DFT results

r2SCAN+rVV10 gives trigonal Cs$_{2}$CeGdS$_{4}$ (P$\bar{3}$m1) a shortest Gd–S distance of 2.81 Å, a shortest Ce–S distance of 2.86 Å and a shortest Cs–S distance of 3.48 Å.